DFT results

- breakdown of SiH3CH3 already adsorbed on molybdenum (110) into CH3* and SiH3*: rev-vdW-DF2 (remark: not checked against measurements) ΔE_rxn (species adsorbed separately) -0.55 eV
- bond scission of adsorbed CH3OH that gives CH3O* and H* on ruthenium (0001): r²SCAN+rVV10//rev-vdW-DF2 (remark: not checked against measurements) ΔE_rxn (species adsorbed separately) -0.77 eV
- the reaction cyclo[CH(SiCl3)CHCHCHCH]* → cyclo[CH(SiCl2)CHCHCHCH]* + Cl* on Si-terminated CoSi2(111): RPBE//rev-vdW-DF2 (remark: not checked against measurements) ΔE_rxn (species adsorbed separately) 0.01 eV
- dried a-SiO2 with strained, exposed Si sites and 1.4 free OH/nm², reaction BCl3 → BCl2* + Cl* (opening one of the surface's Si-O bonds), 1.45 nm² supercell: optB88-vdW//r²SCAN+rVV10 (remark: not checked against measurements; one patch of a glass that a learned potential made; the slab has a lower form) final-state energy with products adsorbed, relative to reactants at infinite separation -1.84 eV
- dissociation of adsorbed Si2H6 into adsorbed SiH3SiH2 and an adsorbed H atom on Si-terminated MnP-type RhSi(011) (axes b < a < c): optB88-vdW//rev-vdW-DF2 (remark: not checked against measurements; an adsorbate has partly split) ΔE_rxn (species adsorbed separately) -1.08 eV
- Rh(CH2CHCH2)2* + H* → Rh(CH2CHCH2)* + CH3CHCH2* on RhAl(110) (Al/Rh termination): rev-vdW-DF2 (remark: this method puts whole depositions too far uphill) ΔE_rxn (species adsorbed separately) 0.21 eV
- Cu native-oxide surrogate, Cu2O(100) with 5.6 bridging OH per square nanometer, reaction O-[C3H9Si]* + HfCl4 → O-HfCl3* + [C3H9Si]Cl at a full inhibitor layer of (dimethylamino)trimethylsilane (bound by SiMe3(NMe2) + H* → SiC3H9* + C2H7N; 2.8 per nm²), 1.43 nm² supercell: optB88-vdW//r²SCAN+rVV10 (remark: not checked against measurements; other bonds change too) final-state energy with products adsorbed, relative to reactants at infinite separation 1.14 eV, energy of the separated products relative to the separated reactants -0.29 eV
- SiCl3CH3* → CH3* + SiCl3* on the Si-terminated (10-11) surface of hexagonal MoSi2: optB88-vdW//rev-vdW-DF2 (remark: not checked against measurements) ΔE_rxn (species adsorbed separately) -0.19 eV
- bond scission of adsorbed HN(CH3)2 that gives N(CH3)2* and H* on rhodium (111): optB88-vdW//rev-vdW-DF2 (remark: not checked against measurements) ΔE_rxn (species adsorbed separately) 0.21 eV
- reaction Ni(tmeda)Cl* → Ni(tmeda)* + Cl* on Si-terminated NiSi2(111), tmeda: tetramethylethylenediamine: rev-vdW-DF2 (remark: this method puts whole depositions too far uphill) ΔE_rxn (species adsorbed separately) -0.47 eV
- the reaction AlH2(N(CH3)2)* → AlH2* + N(CH3)2* on W(110): optB88-vdW//rev-vdW-DF2 (remark: this method puts whole depositions too far uphill) ΔE_rxn (species adsorbed separately) 0.00 eV
- the reaction MoNBr* → MoN* + Br* on Mo/N-terminated β-Mo2N(001): RPBE//rev-vdW-DF2 (remark: this method puts whole depositions too far uphill) ΔE_rxn (species adsorbed separately) 0.73 eV
- Si(111) whose top-layer Si atoms each carry one H, etch step (*Si)GeH(OH)2 → *SiH + Ge(OH)2(g) (Ge(OH)2 leaving), 1.15 nm² surface cell: HSE06-D3(BJ)//r²SCAN+rVV10 (remark: r2SCAN+rVV10 missed its lab check on desorption) net reaction energy after product desorption 0.89 eV, desorption energy (E_des) of the gas-phase product 0.32 eV
- a-Al2O3 (7.2 OH nm⁻²) with adsorbed Mo(C6H6) formed from Mo(C6H6)2 by release of C6H6, reaction Mo(C6H6)* + H2 → Mo(H2)* + C6H6 (with the co-reactant's H-H bond parted), 1.11 nm² supercell: r²SCAN+rVV10 (remark: not checked against measurements; its electronic state is in doubt; one patch of a glass that a learned potential made; the adsorbed product is no minimum; the precursor's own reaction is doubtful; the slab has a lower form) final-state energy with products adsorbed, relative to reactants at infinite separation 0.30 eV, product desorption energy 0.74 eV
- bond scission of adsorbed NH2N that gives NHN* and H* on iridium (111): rev-vdW-DF2 (remark: not checked against measurements) ΔE_rxn (species adsorbed separately) -0.02 eV
- F-passivated Ge(111), reaction H(g) + F* → HF(g) (abstraction by a radical) at a surface Ge atom, 1.25 nm² surface cell: RPBE//r²SCAN+rVV10 (remark: not checked against measurements) overall reaction energy, from separated reactants to separated products -1.99 eV
- acetylacetonate release SiClOC(CH3)(CHC(CH3)(O))* → acac* + SiCl* on mixed Ni/Si-terminated NiSi(111), acac: acetylacetonate: optB88-vdW//rev-vdW-DF2 (remark: not checked against measurements) ΔE_rxn (species adsorbed separately) -0.43 eV
- reaction IrCp(CO)* → Ir(CO)* + (Cp)* on Al/Ir-terminated IrAl(110): r²SCAN+rVV10//rev-vdW-DF2 (remark: this method puts whole depositions too far uphill) ΔE_rxn (species adsorbed separately) 0.61 eV
- Al–I bond scission on Al-terminated θ-CuAl2(001) (Al(N(CH3)2)2I* → Al(N(CH3)2)2* + I*): r²SCAN+rVV10//rev-vdW-DF2 (remark: this method puts whole depositions too far uphill) ΔE_rxn (species adsorbed separately) 0.44 eV
- the reaction RuCl* + H* → Ru* + HCl* on Ru/Si-terminated CsCl-type RuSi(110): optB88-vdW//rev-vdW-DF2 (remark: this method puts whole depositions too far uphill) ΔE_rxn (species adsorbed separately) 1.55 eV
- surface reaction CH3NHC* → CH2NHC* + H* on the Ni-terminated δ-Ni2Si(100) surface (axes b < a < c): RPBE//rev-vdW-DF2 (remark: not checked against measurements) ΔE_rxn (species adsorbed separately) 0.76 eV
- clean (111) surface of copper, reaction HfCp2Cl2 → Hf(C5H5)2Cl* + Cl* (HfCp2Cl2 = dichlorobis(cyclopentadienyl)hafnium) at a full inhibitor layer of butanethiol (bound by BuSH → C4H9S* + ½ H2; 6.1 per nm²), less one molecule per cell,, 1.48 nm² supercell: optB88-vdW//r²SCAN+rVV10 (remark: not checked against measurements; a product has no bond to the surface, and might desorb; a surface atom is drawn up, over an unknown barrier; the inhibitors move aside, over an unknown barrier) final-state energy with products adsorbed, relative to reactants at infinite separation 0.74 eV
- the reaction SiHCl* → SiH* + Cl* on Si-terminated C49-TiSi2(021) (axes a < c < b): optB88-vdW//rev-vdW-DF2 (remark: not checked against measurements) ΔE_rxn (species adsorbed separately) -0.56 eV
- the reaction Al(Cp)* → Al* + (Cp)* on Al/Co-terminated CoAl(110): optB88-vdW//rev-vdW-DF2 (remark: this method puts whole depositions too far uphill) ΔE_rxn (species adsorbed separately) 0.53 eV